{"formula": "clean (100) surface of germanium with p(2×2) ordering of buckled dimers", "case": "N atom (bonded to 2 H and N) of intact adsorbed N2H4, θ = 0.78 nm⁻²", "xc": "r2SCAN ΔSCF on r2SCAN+rVV10 geometries", "remark": "not checked against measurements", "N 1s chemical shift in the initial-state approximation, referenced to nitrogen bonded to 2 H and one N in the free N2H4 molecule [eV]": 1.99}
{"formula": "bare TiN (100) substrate", "case": "N atom (in C3H10NSi; bonded to H and Si, and to Ti of the surface) of the adsorbed product of the step SiMe3(NHSiMe3) → SiMe3* + NHSiMe3*, θ = 0.86 nm⁻²", "xc": "r2SCAN ΔSCF on r2SCAN+rVV10 geometries", "remark": "not checked against measurements; the program warned about the relaxation's electronic state; the product may have lower forms", "initial-state part of the N 1s shift (relative to N bonded to H and 2 Si in gaseous SiMe3(NHSiMe3), after adding the adsorbate-free surface's work function) [eV]": -0.71}